Calculated properties

r2SCAN meta-GGA gives La2Pd4Ga3Sn in P-4m2, #115 a volume of 20 Å³ per atom.
r2SCAN meta-GGA gives Ir2WGa in P4/mmm, #123 a volume of 14 Å³ per atom.
r²SCAN+rVV10 gives KPbTbBr6 in P-31c, #163 a volume of 37 Å³ per atom.
r²SCAN+U+rVV10 predicts that WTeCl9 in P-1 has a volume of 27 Å³ per atom.
r²SCAN+rVV10 predicts that Mg(BF4)2 in C2/c, #15 has a volume of 12 Å³ per atom.
r2SCAN meta-GGA predicts that Ni4PtGa3 in Pmma, #51 has a volume of 12 Å³ per atom.
r2SCAN meta-GGA predicts that ZrTi2Mn in Immm has a volume of 17 Å³ per atom.
r2SCAN meta-GGA gives CaCuAu4Zn2 in R-3m, #166 a volume of 18 Å³ per atom.